Calculated properties

We ran PET-OMAD-S (machine-learned potential) on rhombohedral InGaAl2O6 (R-3, #148) (uniaxially strained by -1% along [0001]) and found that its atomic volume is 10.5 Å^3/atom.

We ran OFR2 on tetragonal CuHgAl4 (P4/mmm, #123) and found that its atomic volume is 17.6 Å^3/atom.

When monoclinic Ti2WMoC4 (P2/m, #10) is calculated with PET-MAD-S 1.6 (machine-learned potential), the atomic volume is 10.2 Å^3/atom.

We ran WC on trigonal RbKSeS (P3m1, #156) and found that its atomic volume is 33.5 Å^3/atom.